DFT results

## amorphous In-Ga-Zn oxide (In:Ga:Zn = 3:1:1), In atom (bonded to 6 O; 3.46 Å from the defect) at interstitial H (charge -1; as a hydroxyl; nearest metals Zn at 2.4 Å, Zn at 2.7 Å, In at 2.7 Å, In at 2.9 Å and In at 2.9 Å)
DFT (r2SCAN) results
remark: such values missed their lab check, which had only other elements; a learned potential made the glass; metals trap two of the electrons, and in HSE06 such forms are almost never as stable as charge +1; includes a lasting rearrangement of the glass
C_Q(¹¹⁵In): 182 MHz
EFG asymmetry parameter η: 0.71

## amorphous In-Ga-Zn oxide (In:Ga:Zn = 3:2:1), In atom (bonded to 5 O at 2.06 to 2.27 Å), defect-free, quenched sample 3
r2SCAN with semicore states results
remark: such values missed their lab check, which had only other elements; a learned potential made the glass
C_Q(¹¹⁵In): -298 MHz

## a-InGaZnO (In:Ga:Zn = 10:1:1), In atom (bonded to 4 O; to 5 O without the defect; 3.96 Å from the defect) at interstitial H (charge +1; as a hydroxyl; nearest metals In at 2.6 Å, In at 2.6 Å, Zn at 2.7 Å, In at 2.8 Å and In at 3.3 Å)
HSE06 on r2SCAN geometries results
remark: such values missed their lab check, which had only other elements; a learned potential made the glass
C_Q(¹¹⁵In): -319 MHz

## a-InGaZnO (In:Ga:Zn = 4:1:1), In atom (bonded to 5 O; 2.96 Å from the defect) at an O vacancy holding one H (charge +1; as H on metal; the missing O was bonded to 3 In; nearest metals In at 2.1 Å, In at 2.2 Å, In at 2.2 Å, In at 3.0 Å and In at 3.5 Å)
DFT (r2SCAN) results
remark: such values missed their lab check, which had only other elements; a learned potential made the glass
C_Q(¹¹⁵In): -165 MHz
EFG asymmetry parameter η: 0.30

## a-In-Zn-O (cation ratio In:Zn = 2:1), In atom (bonded to 6 O at 2.05 to 2.48 Å), quenched structure 3, no defects
LAK on r2SCAN geometries results
remark: such values missed their lab check, which had only other elements; a learned potential made the glass
C_Q(¹¹⁵In): -278 MHz

## a-InGaZnO (In:Ga:Zn = 5:1:3), In atom (bonded to 5 O; 2.53 Å from the defect) at interstitial H (charge -1; as a hydroxyl; nearest metals In at 2.5 Å, In at 2.6 Å, In at 2.6 Å, Ga at 2.7 Å and Zn at 3.0 Å)
DFT (r2SCAN) results
remark: such values missed their lab check, which had only other elements; a learned potential made the glass; it may ionize in a larger cell; metals trap two of the electrons, and in HSE06 such forms are almost never as stable as charge +1
C_Q(¹¹⁵In): -249 MHz
EFG asymmetry parameter η: 0.52

## a-In-Zn-O (cation ratio In:Zn = 5:1), In atom (bonded to 6 O at 2.13 to 2.43 Å), quenched structure 3, no defects
LAK on r2SCAN geometries results
remark: such values missed their lab check, which had only other elements; a learned potential made the glass
C_Q(¹¹⁵In): 173 MHz

## amorphous In2O3, In atom (neighbours O at 2.00, 2.05, 2.07 and 2.19 Å; nearest metal In at 3.13 Å; 2.56 Å from the defect) at an O vacancy (charge +2; the missing O was bonded to 4 In; nearest metals In at 2.2 Å, In at 2.6 Å, In at 2.7 Å, In at 2.8 Å and In at 3.6 Å)
LAK on r2SCAN geometries results
remark: such values missed their lab check, which had only other elements; a learned potential made the glass; includes a lasting rearrangement of the glass
C_Q(¹¹⁵In): 282 MHz
EFG asymmetry parameter η: 0.65

## a-In-Ga-O (cation ratio In:Ga = 3:1), In atom (bonded to 6 O at 2.10 to 2.46 Å), quenched structure 5, no defects
LAK on r2SCAN geometries results
remark: such values missed their lab check, which had only other elements; a learned potential made the glass; the sign means little, as η is near 1
C_Q(¹¹⁵In): 197 MHz

## a-In-Ga-O (cation ratio In:Ga = 1:1), In atom (bonded to 6 O; 2.67 Å from the defect) at an O vacancy holding one H (charge +1; as H on metal; the missing O was bonded to 3 In and 1 Ga; nearest metals In at 2.5 Å, In at 2.5 Å, In at 2.7 Å, Ga at 2.7 Å and In at 3.0 Å)
DFT (r2SCAN) results
remark: such values missed their lab check, which had only other elements; a learned potential made the glass; includes a lasting rearrangement of the glass
C_Q(¹¹⁵In): -205 MHz
EFG asymmetry parameter η: 0.77

## a-InGaZnO (In:Ga:Zn = 5:1:6), In atom (bonded to 6 O at 2.09 to 2.52 Å), quenched structure 6, no defects
LAK on r2SCAN geometries results
remark: such values missed their lab check, which had only other elements; a learned potential made the glass
C_Q(¹¹⁵In): 239 MHz

## amorphous In-Ga oxide (In:Ga = 2:1), In atom (bonded to 6 O; 2.89 Å from the defect) at interstitial H (charge -1; as a hydroxyl; nearest metals Ga at 2.4 Å, In at 2.5 Å, In at 2.7 Å, In at 2.9 Å and In at 3.0 Å)
HSE06 on r2SCAN geometries results
remark: such values missed their lab check, which had only other elements; a learned potential made the glass; the structure isn't a minimum in HSE06; it may ionize in a larger cell; metals trap two of the electrons, and in HSE06 such forms are almost never as stable as charge +1
C_Q(¹¹⁵In): 271 MHz